- SnFe2MgO6 (R3, no. 146): r2SCAN+U shifted to the HSE06 gap onset of direct absorption at 1 per μm 3.92 eV, calculated onset above band gap 0.16 eV, onset of direct absorption at 10 per μm 4.03 eV, direct absorption at 589 nm 0.00 per μm, efficiency of an ideal solar cell 0.5 μm thick by direct absorption 0.1 %
- Rh2PdSn2 (P4/mbm): r2SCAN meta-GGA unscreened plasma energy of free electrons 4.29 eV, least unscreened plasma energy over polarisations 3.95 eV, lowest plasmon 12.38 eV, sunlight absorbed by an opaque piece 46 %, daylight through a 10 nm film 35 %, width of hyperbolic range 0.00 eV